Simulation summary

LaMg2In9 [P-3m1]; PBE; volumetric mass density: 6.401 g/cc; mean nearest-neighbour distance: 3.290 Å; lattice parameter along the a axis: 6.631 Å; c-axis lattice parameter: 8.317 Å; mean bond length at the La site for 12-fold coordination: 3.380 Å; mean bond length at the Mg site for 12-fold coordination: 3.325 Å